Calculated properties

Formula	Space group	System	Method	Remark	Conduction-band effective mass [m0]
InGa₂P₂Sb	Imm2, orthorhombic	-	HLE16	-	0.06
FrK₂Ag₂AuBi₂	C2/m, monoclinic	-	PBEsol	-	0.17
ordered Ga₀.₂₅Al₀.₇₅As₀.₂₅P₀.₂₅Sb₀.₅	Cm, monoclinic	-	WC	-	0.12
ordered BiSbSTe₁.₅Se₀.₅	Cm, monoclinic	-	rev-vdW-DF2	-	0.23
ZnSiSbAs	I2₁2₁2₁, orthorhombic	-	PBEsol+U	-	0.06
AuN₂Se	P1̄, triclinic	-	r2SCAN+D3(BJ)	doubtful	0.87
Zr₄O₄Te₃S	I4mm, tetragonal	-	TASK	doubtful	0.38
β-As2Te3	R-3m	sheet, 2 layers	PBEsol+D3	-	0.05
PbCdI₄	C2/m, monoclinic	-	r2SCAN+D3(BJ)	-	0.42
ordered In₀.₅Al₀.₅As₀.₆₂₅P₀.₁₂₅Sb₀.₂₅	P1, triclinic	-	HSE06	-	0.10
CaLaAsSe	R3m	-	PBEsol	-	0.31
KInAs	P-1	-	PBEsol	doubtful: it relaxed to a cell whose proportions differ from the given one's by over 8%	0.16
ordered BaScCuTe₀.₅Se₂.₅	Amm2, orthorhombic	-	PBEsol	-	0.71
Ba2As3P3	Cm	-	r2SCAN	-	0.38
K2CdSnS4	I-42m	-	r2SCAN	-	0.34
In2NbVO8	I-4	-	SCAN	doubtful	1.70
chalcopyrite ZnGeSb₂	-	-	HISS	doubtful	0.05
Y2Ni2O5	P42/m	-	r2SCAN	-	2.31
NaRhS₂	P3̄m1, trigonal	-	HSE06	-	0.39
PbN3Br	Pnma	-	HISS	doubtful	0.60
ordered W₀.₆Mo₀.₄S₁.₄Se₀.₆	Cm, monoclinic	2D sheet, 2-layer	r2SCAN+D3(BJ)	-	0.41
As₄Se₃SBr₄	Cm, monoclinic	-	BEEF-vdW	doubtful	0.33
ordered Ga₀.₈Al₀.₂P₀.₂Sb₀.₈	Imm2, orthorhombic	-	r2SCAN	doubtful	0.06
Cs₂KMoBrCl₅	I4mm, tetragonal	-	revTPSS	doubtful	2.30
CoRh₃Te₄Br₄	R3m, rhombohedral	-	HLE17	-	0.96
Cs2CaCl2I2	I4/mmm	-	r2SCAN	-	0.84
ordered In₀.₈Ga₀.₂As	I4̄m2, tetragonal	-	HISS	-	0.04
MgLaCuP₂	P3m1, trigonal	-	HSE06	-	0.50
CdNiF₄	Cmmm, orthorhombic	-	PBEsol+U	-	0.46
Al5N3As2	C2	-	HSE06	-	0.29
Ba₄Zn₄P₂BiSbO₂	P1, triclinic	-	r2SCAN	-	0.27
YBiO₄	C2/c, monoclinic	-	vdW-DF3-opt2	-	0.33